Compound & Space group & Theory & E$_{f}$ [eV per atom] \\
\hline
Fe$_{4}$Ir$_{9}$Rh$_{3}$ & P4/mmm, no. 123 & r2SCAN & -0.1 \\